Calculated properties

PtAl2 intermetallic in Fm-3m, H in an interstitial position (H_i), H at its preferred site, with 1 Pt in its coordination shell by r2SCAN -> d_min(H-Pt) 1.64 Å, distance between the H atom and the closest Pt site of the perfect lattice 1.73 Å